orthorhombic S2Si, germanium substitutional on sulfur, 1 out of 24 by DD-r2SCANH → calculated widest gap near the Fermi level 3.809 eV, calculated gap between filled and empty levels 3.809 eV
In8SSe7 in No. 156, neutral sulfur-on-selenium antisite (site 7 of 7), 48-site supercell by HISS → calculated widest gap near the Fermi level 1.514 eV, calculated gap between filled and empty levels 1.514 eV